Randomly distributed substitutional Ag on W sites in wolfram (W) (Im$\bar{3}$m, No. 229) (defect-to-lattice-site ratio 3.0:100, frozen ions, orientationally averaged) was studied in r2SCAN + Kubo-Greenwood on PBEsol geometries (remark: spin-orbit coupling, which is left out, would probably raise it), where its residual electrical resistivity equals 25.5 μΩ·cm and its concentration-normalised residual resistivity of the defects equals 8.5 μΩ cm per % of sites.

Randomly placed La atoms on Al sites in Al2La (Fd-3m) (5.9 per 100 lattice sites, or 9% of the Al sites, atoms at rest, averaged over directions) was studied in r2SCAN + Kubo-Greenwood on PBEsol geometries (remark: from only two cells), where its residual electrical resistivity equals 144 μΩ·cm and its concentration-normalised residual resistivity of the defects equals 24 μΩ cm per % of sites.

Randomly distributed substitutional F on Al sites in aluminium (Al) (Fm$\bar{3}$m, No. 225) (defect-to-lattice-site ratio 12.0:100, frozen ions, orientationally averaged) was studied in PBEsol + Kubo-Greenwood (remark: the lattice partly rebuilt itself on relaxing), where its residual electrical resistivity equals 39.7 μΩ·cm and its concentration-normalised residual resistivity of the defects equals 3.3 μΩ cm per % of sites.

Randomly placed Ga atoms on Al sites in CuAl2 (I4/mcm) (6.2 per 100 lattice sites, or 9% of the Al sites, atoms at rest, averaged over directions) was studied in r2SCAN + Kubo-Greenwood on PBEsol geometries (remark: the extrapolation to zero broadening is over 20% unsure; may be somewhat high, as the method gives the perfect crystal a resistivity too), where its residual electrical resistivity equals 2.6 μΩ·cm and its concentration-normalised residual resistivity of the defects equals 0.42 μΩ cm per % of sites.

Within LDA + Kubo-Greenwood on PBEsol geometries, randomly distributed substitutional Mo on Ir sites in iridium (Ir) (Fm$\bar{3}$m, No. 225) (defect-to-lattice-site ratio 5.8:100, frozen ions, orientationally averaged) (remark: spin-orbit coupling, which is left out, would probably raise it) is found to have a residual electrical resistivity of 10.7 μΩ·cm and a concentration-normalised residual resistivity of the defects of 1.9 μΩ cm per % of sites.

Randomly distributed substitutional Ga on Rh sites in elemental rhodium (Rh) (Fm$\bar{3}$m, No. 225) (defect-to-lattice-site ratio 2.9:100, frozen ions, orientationally averaged) was studied in r2SCAN + Kubo-Greenwood on PBEsol geometries, where its residual electrical resistivity equals 9.4 μΩ·cm and its concentration-normalised residual resistivity of the defects equals 3.3 μΩ cm per % of sites.

Within PBEsol + Kubo-Greenwood, randomly placed Ag atoms on Al sites in Al3Sc (Pm-3m) (2.9 per 100 lattice sites, or 4% of the Al sites, atoms at rest, averaged over directions) is found to have a residual electrical resistivity of 14.8 μΩ·cm and a concentration-normalised residual resistivity of the defects of 5.1 μΩ cm per % of sites.

Randomly placed In atoms on Si sites in NiSi (Pnma) (3.1 per 100 lattice sites, or 6% of the Si sites, atoms at rest, averaged over directions) was studied in PBEsol + Kubo-Greenwood (remark: the extrapolation to zero broadening is over 20% unsure), where its residual electrical resistivity equals 11.5 μΩ·cm and its concentration-normalised residual resistivity of the defects equals 3.7 μΩ cm per % of sites.

Randomly placed Sn atoms on Si sites in TiSi2 (Fddd) (6.2 per 100 lattice sites, or 9% of the Si sites, atoms at rest, averaged over directions) was studied in r2SCAN + Kubo-Greenwood on PBEsol geometries (remark: the extrapolation to zero broadening is over 20% unsure), where its residual electrical resistivity equals 13.2 μΩ·cm and its concentration-normalised residual resistivity of the defects equals 2.1 μΩ cm per % of sites.

Within LDA + Kubo-Greenwood on PBEsol geometries, randomly distributed substitutional P on Al sites in ruthenium monoaluminide (RuAl) (Pm$\bar{3}$m, No. 221) (mean over directions with stationary atoms, defect-to-lattice-site ratio 6.1:100, or 12% of the aluminum positions) is found to have a residual electrical resistivity of 9.6 μΩ·cm and a concentration-normalised residual resistivity of the defects of 1.6 μΩ cm per % of sites.

Within PBEsol + Kubo-Greenwood, randomly distributed substitutional F on Cu sites in copper (Cu) (Fm$\bar{3}$m, No. 225) (defect-to-lattice-site ratio 12.0:100, frozen ions, orientationally averaged) (remark: the lattice partly rebuilt itself on relaxing) is found to have a residual electrical resistivity of 65.2 μΩ·cm and a concentration-normalised residual resistivity of the defects of 5.4 μΩ cm per % of sites.